compound  symmetry  system  functional  remark  result
β-Si3N4  P63/m  interstitial Au, charge +1, no free-carrier scattering, averaged over directions  r²SCAN + T-matrix and Boltzmann transport  this method missed its lab check on dopants that give free carriers; the defect's scattering is probably a little low; this method makes the pure crystal's conductivity far too high; a defect's relative effect may be much too large  critical defect concentration for a 10% drop in κL at 300 K 5.8e+18 cm⁻³; critical defect concentration for a 50% drop in κL at 300 K 1.5e+20 cm⁻³
amorphous Ga-Zn-O with Ga:Zn = 2:1  -  Zn atom (bonded to 4 O; to 5 O without the defect; 2.12 Å from the defect) at an O vacancy (charge 0; the missing O was bonded to 2 Ga and 1 Zn; nearest metals Ga at 1.4 Å, Ga at 1.5 Å, Zn at 2.1 Å, Zn at 3.1 Å and Ga at 3.1 Å)  HSE06 on r²SCAN geometries  such values missed their lab check; a learned potential made the glass  C_Q(⁶⁷Zn) -21.0 MHz
amorphous Ga-Zn-O with Ga:Zn = 1:1  -  O atom (bonded to 2 Ga and 1 Zn; 3.83 Å from the defect) at an O vacancy (charge 0; the missing O was bonded to 2 Ga and 2 Zn; nearest metals Ga at 1.2 Å, Ga at 1.6 Å, Zn at 2.4 Å, Zn at 2.4 Å and Zn at 3.4 Å)  DFT-r2SCAN  not checked against measurements; a learned potential made the glass; with the core hole its sign may differ  initial-state oxygen 1s core-electron binding energy minus its mean value in the film without defects -0.35 eV; O 1s BE shift (initial state only, same atom, defective minus pristine) -0.10 eV
SiO2(101) (α-cristobalite, 4.9 single silanols/nm²)  -  band of the antisymmetric deformation of CH3 bonded to Si (6 modes per cell) at the reacting site before the step O-SiMe3* + BCl3 → O-BCl2* + SiMe3Cl (earlier: SiMe3(NMe2) binds at O-H and loses NMe2 as HNMe2), 1.6 nm² cell  DFT-PBEsol  not checked against measurements; rough, from few k-points  in-plane IR intensity per cell (x + y) 6.3 km/mol
hydroxylated bixbyite In2O3(111) surface with 3.4 bridging OH groups per nm²  -  C atom (in C12H33HfN4; bonded to 3 H and N; C-N 1.48 Å) of reacted Hf(NEtMe)4 (turned into C12H33HfN4 (with H from the slab, on O)), coverage 0.56 per nm²  PBEsol ΔSCF on r²SCAN+rVV10 geometries  its lab check passed, but had no case like this; other products may be lower  C 1s BE (vs. E_vac of the adsorbate-free surface, one-point calibration to experiment) 290.52 eV
amorphous In-Zn oxide (In:Zn = 1:3)  -  O atom (neighbours Zn at 1.92 Å (which has 4 O), Zn at 1.95 Å (4 O), Zn at 2.02 Å (4 O), In at 2.15 Å (6 O)), defect-free, quenched sample 6, 1 eV broadening, energy scale calibrated to ZnO's measured peak  LAK with a full core hole on r²SCAN geometries  not checked against measurements; a learned potential made the glass  cross section at the 1st of 3 maxima in the O K-edge NEXAFS spectrum 0.90 Mb; O K-edge XAS peak cross-section (peak 2 of 3) 0.82 Mb; O K-edge XANES peak cross-section (peak 3 of 3) 0.43 Mb
adsorbed CCCHCC on θ-CuAl2(101) with mixed Al/Cu termination  -  -  rev-vdW-DF2  this method missed its lab check  ΔE_form (ref. CH4(g) and H2(g)) 8.49 eV
non-crystalline In–Ga–Zn oxide with [In]:[Ga]:[Zn] = 2:3:1  -  Ga atom (bonded to 4 O; 2.77 Å from the defect) at interstitial H (charge -1; as a hydroxyl; nearest metals Ga at 2.4 Å, Ga at 2.5 Å, In at 2.6 Å, Ga at 2.8 Å and In at 3.2 Å)  DFT-r2SCAN  not checked against measurements; a learned potential made the glass; the structure isn't a minimum in HSE06; metals trap two of the electrons, and in HSE06 such forms are almost never as stable as charge +1; without the cell's charged background, about 0.2 eV higher per unit of positive charge; with the core hole its sign may differ  initial-state gallium 1s core-electron binding energy minus its mean value in the film without defects -0.55 eV; Ga 1s BE shift (initial state only, same atom, defective minus pristine) -0.53 eV
GaAs  F-43m  Sb on As's site at the As core of the Lomer edge dislocation, Burgers vector 1/2⟨110⟩, line along ⟨110⟩, glide plane (001), core structure: 5/7 ring, one defect per 16.0 Å of line  HSE06 on r²SCAN geometries  the same calculation in r2SCAN missed its lab check in Si; the crystal between the cell's cores is strongly sheared  defect–dislocation interaction energy, attraction counted as positive, Fermi energy 0.28 eV above the valence band edge 0.40 eV; defect–dislocation interaction energy, attraction counted as positive, Fermi energy 0.69 eV above the valence band edge 0.40 eV
MgF2(110)  -  ligand transfer F* + SnCl4 → Cl* + SnFCl3, which hands Cl to a top Mg atom (originally bonded to 5 F), 1.58 nm² cell  RPBE//r²SCAN+rVV10  r2SCAN+rVV10 missed its lab check on barriers; a higher saddle may lie on the way; a lower path may exist; the product has a lower form; the saddle may be that of another motion  overall activation energy with desorption included, taken as the largest climb from any state to a later one 1.58 eV
reaction RhCp(CO)2* → Rh(CO)2* + (Cp)* on Rh(111)  -  -  harmonic transition-state theory on rev-vdW-DF2  this method missed its lab check on barriers; a ligand is bound by another atom than usual; it probably has a faster way to split; DFT didn't follow the whole path  log10 kb (s⁻¹ per site, unit coverages) at 300 °C 2.5
non-crystalline In–Ga–Zn oxide with [In]:[Ga]:[Zn] = 3:1:2  -  Ga atom (bonded to 4 O; 2.72 Å from the defect) at interstitial H (charge -1; as H on metal; nearest metals In at 1.8 Å, Zn at 2.0 Å, Ga at 2.7 Å, In at 2.8 Å and Zn at 2.9 Å)  DFT-r2SCAN  such values missed their lab check; a learned potential made the glass; usually not the lowest form at this charge; includes a lasting rearrangement of the glass  nuclear quadrupole coupling constant C_Q of ⁷¹Ga 17.5 MHz; EFG asymmetry parameter η 0.80
clean (110) facet of RuAl  -  ordered monolayer of the carboxylic acid C13H10O2 (R-COOH → RCOO* + ½ H2, R = biphenyl-4-yl), 3.99 molecules per nm², 2 per cell  r²SCAN+rVV10 on rev-vdW-DF2 geometries  not checked against measurements; r2SCAN+rVV10's magnetism here may be an artefact  grafting energy per molecule from the vapour onto the ungrafted surface (favourable when negative) -2.07 eV; bare-substrate work function 4.81 eV
Si3H8* splitting into SiH3SiH2* and SiH3* on the (112) facet of tetragonal MoSi2, Si-terminated, with 1.8 C6H6 per nm² preadsorbed  -  1.65 nm² cell  optB88-vdW//rev-vdW-DF2  the same calculation in rev-vdW-DF2 missed its lab check on clean surfaces' barriers; an adsorbed state may be short-lived; only an estimate, as no saddle converged  reverse barrier height, Eb,rev, from products at infinite separation on the surface 1.79 eV
O vacancy near the interface of SiO2 on Si0.75Ge0.25(001) at the in-plane lattice constant of Si  -  2.0 Å into the amorphous SiO2 from interface 1, total charge 0, reaction: Si-Si + HF → Si-F + H-Si  DFT-HSE06  one path at one site in one model; may include a change elsewhere in the stack; not checked against measurements  barrier for the forward reaction 1.14 eV; reverse barrier 2.60 eV; reaction energy -1.46 eV
reaction Mo(PhEt)2* → Mo(PhEt)* + PhEt* on Mo(321)  -  PhEt: ethylbenzene  RPBE//rev-vdW-DF2  an adsorbate's ring lies on the surface, and has nearly left its metal; the barrier may be too low, as DFT didn't follow the whole path  barrier height from the adsorbed reactant to the transition state 0.27 eV
polar o-Hf0.5Zr0.5O2 with 12.5% of the cations replaced by Pr and 3.12% of the O sites left vacant as compensation  -  stress-free, one quasi-random Hf14Zr14Pr4O62 cell, single domain, axis 1 the long one and 3 along the polarization as counted from fluorite  r²SCAN+rVV10  not checked against measurements  C11 313 GPa; C22 357 GPa; C33 359 GPa; C23 129 GPa; C13 113 GPa; C12 140 GPa
amorphous In-Zn-O with In:Zn = 1:2  -  H atom (neighbours Zn at 1.71 Å (which has 3 O), In at 2.04 Å (4 O), In at 2.13 Å (5 O); nearest O at 2.66 and 2.67 Å) at an O vacancy holding one H (charge -1; as H on metal; the missing O was bonded to 3 In and 2 Zn; nearest metals In at 1.8 Å, Zn at 2.1 Å, In at 2.3 Å, In at 2.8 Å and Zn at 2.9 Å)  DFT-r2SCAN  such values missed their lab check, which had only other elements; a learned potential made the glass; it may ionize in a larger cell; metals trap two of the electrons, and in HSE06 such forms are almost never as stable as charge +1; the sign means little, as η is near 1  C_Q(²H) 0.041 MHz; EFG asymmetry parameter η 0.91
fluorinated anatase TiO2(101), with 5.2 terminal F and 5.2 bridging F per nm², after adsorbing 3.4 HF per nm²  -  removal of one surface atom as TiF4(g), 1.16 nm² cell  RPBE//r²SCAN+rVV10  not checked against measurements; a rebuilt layer, which a real surface needn't reach; an upper bound  lowest removal energy found among the sites, with any ligands supplied by the surface 0.71 eV
Si  -  Si_i, net spin 0 μB at charge +2 and 1 μB at charge +1  DD-r²SCAN  one charge is never the lowest (negative U); from an extrapolated curve; such barriers missed their lab check, and real ones can be far lower  Marcus-theory energy barrier to electron capture, initial charge +2 0.04 eV; Marcus activation energy for hole capture by the defect in charge state +1 0.07 eV
B-Nb2O5  -  W_i, in the growth that favours it most, with chemical potentials relative to the elements of -0.05 eV for W  r²SCAN with HSE06 band edges  a lower state may be missing; an unsure finite-size correction; the guest may have taken a host atom's site; not checked against measurements  formation energy (charge +6, Fermi level at VBM) -17.42 eV; formation energy with the Fermi level at midgap -5.24 eV
ZnSe  -  C_Zn  DFT-r2SCAN  -  Bader charge of the C atom in charge state -1 -0.85 e
amorphous In-Ga-O with In:Ga = 2:1  -  Ga atom (bonded to 5 O; 2.06 Å from the defect) at an O vacancy with one H 4.4 Å away (charge +1; as H on metal; the missing O was bonded to 1 In and 2 Ga; the metals nearest to the vacant site are Ga at 2.1 Å, Ga at 2.5 Å, In at 2.7 Å, In at 3.1 Å and Ga at 3.2 Å)  DFT-r2SCAN  not checked against measurements; a learned potential made the glass; without the cell's charged background, about 0.2 eV higher per unit of positive charge; with the core hole its sign may differ  initial-state gallium 1s core-electron binding energy minus its mean value in the film without defects 0.06 eV; Ga 1s BE shift (initial state only, same atom, defective minus pristine) 0.20 eV
melt-quenched amorphous InGaZnO4 (quench rate 3 K/ps)  -  Ga atom (bonded to 4 O; to 5 O without the defect; 2.05 Å from the defect) at an O vacancy with one H 2.4 Å away (charge -1; as H on metal; the missing O was bonded to 2 Ga and 1 Zn; the metals nearest to the vacant site are Zn at 1.4 Å, Ga at 1.4 Å, Ga at 2.0 Å, Zn at 3.4 Å and Zn at 3.7 Å)  HSE06 on r²SCAN geometries  such values missed their lab check; a learned potential made the glass; it may ionize in a larger cell; metals trap two of the electrons, and in HSE06 such forms are almost never as stable as charge +1  nuclear quadrupole coupling constant C_Q of ⁷¹Ga -27.7 MHz
the aqueous cleavage of the Si-O bond of Si(OSiH3)F2-OSiH3 (a cluster model of SiO2) by F⁻  -  6 further explicit waters, etchant at 1 mol/L, associative path  ωB97M-V/SMD//B3LYP-D4  this method missed its lab check  electronic energy of INT3 (adduct) relative to the separated reactants -59.8 kJ mol⁻¹; electronic energy of TS4 (H transfer) relative to the separated reactants -48.9 kJ mol⁻¹; electronic energy of INT4 (adduct) relative to the separated reactants -58.6 kJ mol⁻¹; relative electronic energy of the Si–O bond-breaking transition state TS5 (separated reactants as zero) -51.7 kJ mol⁻¹; electronic energy of the post-reaction complex with respect to the separated reactants -82.7 kJ mol⁻¹
gas-phase dissociative ionization e⁻ + Co(EtCp)F → Co(EtCp)⁺ + F + 2 e⁻  -  -  ωB97M-V//ωB97X-D3(BJ)  not checked against measurements  thermochemical threshold at 0 K 11.91 eV
Ni2Al3  P-3m1  -  DFT-r2SCAN  not checked against measurements  area-normalized bulk ballistic conductance G_bal/A along [1-210] at 300 K 0.569 ×10¹⁵ S/m²
interstitial H in amorphous In-Ga-Sn oxide (In:Ga:Sn = 4:1:1)  -  mean over sites  DFT-HSE06  a learned potential made the glass; not checked against measurements; the RPA puts such levels lower in energy  E_CBM − ε(+1/-1) (hydride only for q = -1) -1.38 eV
reaction of S(O)2(OH)(OOH) with Si(OH)3(GeH3) in water to give H2SO4 and Si(OH)3(OGeH3)  -  undissociated molecules at 1 mol/L in pure water, no explicit solvent  LC-ωPBE-D3(BJ)/SMD//B3LYP-D4  checked against only a few measurements  Gibbs free energy of reaction at 25 °C -489.1 kJ mol⁻¹
Al(N(CH3)2) adsorbed on Al/Rh-terminated RhAl(110) precovered with 4.0 Cl per nm²  -  1.01 nm² cell  rev-vdW-DF2  -  shortest Al–Rh bond length between adsorbate and surface 2.56 Å; shortest bond from adsorbate Al to surface Al 2.86 Å; Al–N bond distance in the adsorbate 1.80 Å; C–N bond distance in the adsorbate 1.45 Å
substitutional indium (In_Si) near the interface in an amorphous SiO2-on-InGaZnO4 stack, both layers amorphous  -  0.2 Å into the amorphous SiO2 from interface 1, at a site bonded to 4 O  DFT-HSE06  one site in one model  total spin moment in charge state -1 0.00 Bohr magnetons; distance from the In atom to its nearest bonded neighbor, O, in the -1 charge state 1.954 Å; net atomic charge on the In atom from IAO population analysis, charge state -1 1.25 e
bare hexagonal La2O3(0001)  -  ordered monolayer of the carboxylic acid C9H18O2 (R-COOH → RCOO* + H*, R = octyl, H* on a surface anion)  optB88-vdW on rev-vdW-DF2 geometries  this kind of calculation missed its lab check; at one density or more, includes a rearrangement of the surface  molecular areal density of lowest energy per molecule (candidates 2.99, 3.74 and 4.99) 3.74 molecules/nm²